clean Si(001)-(2×1) under −1.5% biaxial strain, neutral Ge atom on Si's site, 2.29 nm² surface cell
functional: RPBE//r2SCAN+rVV10
remark: r2SCAN+rVV10 missed its lab check
segregation energy to the 6th atomic layer from the 9th (negative = energetically favored): 0.00 eV